First-principles data

Task: estimate the PBE0-D3(BJ)//ωB97X-D3(BJ) result for the H-loss channel forming SiCl₂⁻ in DEA to gaseous SiHCl₂ (remark: not checked against measurements).
Answer: 0 K thermochemical threshold energy 0.76 eV